Simulation summary

Formula & Symmetry & Case & Method & Remark & Formation enthalpy [eV per atom] \\
\hline
ZrPdCuIn & P42/mmc & - & MACE-MPA-0 (machine-learned potential) & - & -0.47 \\
SrCaPt$_4$Sb$_4$ & P4mm, tetragonal & 1/1 SL & MS-PBEl & doubtful: it includes the strain energy of another functional's geometry & -0.79 \\